Simulation summary

We ran r²SCAN on interstitially incorporated Al in amorphous Ge2As3Se5 (charge +1, mean over cells) (remark: a learned potential made the glass; a saddle is unconfirmed) and found that its Bader charge of Al (at the transition state of migration) is 2.17 e, its net spin moment (at the transition state of migration) is 0.0 μB, its distance from Al to its nearest atom (at the transition state of migration) is 2.37 Å and its strain energy of the glass (at the transition state of migration) is 3.87 eV.
We ran GGA-PBEsol on the band of the O-H stretch of hydrogen-bonded OH bonded to Si (one mode per cell) at the reacting site after the step O-H* + MoCl5 → O-MoCl4* + HCl on α-cristobalite SiO2(101) surface with 4.9 single silanol groups per nm² (1.6 nm² cell) (remark: the product may have lower forms) and found that its mean length of the stretching bonds is 0.985 Å.
When As on Pt's site at the coherent twin boundary on (111) in Pt (Fm-3m) is calculated with r²SCAN, the Bader charge of As (on the site nearest the fault plane) is 0.51 e, the distance from As to its nearest atom (on the site nearest the fault plane) is 2.616 Å, the Bader charge of As (far from the fault) is 0.51 e, the distance from As to its nearest atom (far from the fault) is 2.655 Å and the relaxation volume (far from the fault) is 1.1 Å³.
We ran ωB97M-V//ωB97X-D3(BJ) on the gas-phase protolysis Pt(NH2)3F3 + NH3 → Pt(NH2)4F2 + HF (remark: this method missed its lab check on transition metals' reaction enthalpies; spin-contaminated) and found that its reaction enthalpy at 298 K is 3.7 kJ/mol, its Gibbs energy of reaction at 100 °C and 1 bar is 3.7 kJ/mol, its Gibbs energy of reaction at 200 °C and 1 bar is 3.3 kJ/mol, its Gibbs energy of reaction at 300 °C and 1 bar is 2.8 kJ/mol and its Gibbs energy of reaction at 400 °C and 1 bar is 2.1 kJ/mol.
When the band of the rock of CH3 bonded to Mg and Si (mixed with the rock of CH3 bonded to Si; the lower in wavenumber of 2 such; 2 modes per cell) at the reacting site after the step SiMe3(NMe2) → SiMe3* + NMe2* on bare MgO(100) (1.4 nm² cell) is calculated with HSE06-D3(BJ) (remark: not checked against measurements; the product may have lower forms), the infrared intensity (per cell, field normal to the surface) is 0.5 km/mol.
We ran PBEsol on r2SCAN geometries on interstitially incorporated Ca in amorphous LaAlO3 (charge +2, Fermi level at mid-gap, mean over cells' lowest sites) (remark: not checked against measurements; a learned potential made the glass) and found that its solution energy (against bulk Ca) is -3.13 eV and its solution energy (against a free Ca atom) is -5.24 eV.
We ran TASK on r2SCAN+rVV10 geometries on (001)-oriented polar orthorhombic ZrO2 (space group Pca2_1) between short-circuited titanium-terminated TiN(111) electrodes (8 cation planes thick, rock-salt TiN strained to fit the film, abrupt single-domain model, polarization counted from cubic fluorite, with 1/2 O added for each outermost cation at its top interface, polarized away from the top interface) (remark: not checked against measurements; a band edge is near the Fermi level in r2SCAN+rVV10, so carriers may spill into the film) and found that its out-of-plane electric field in the film (negative if it opposes the polarization) is -3.3 MV/cm.
We ran rev-vdW-DF2 on Au_1 on clean TaC(100) (remark: the same calculation in r2SCAN+rVV10 missed its lab check on metal adatoms) and found that its adsorption energy from the free atom (negative if bound) is -2.704 eV.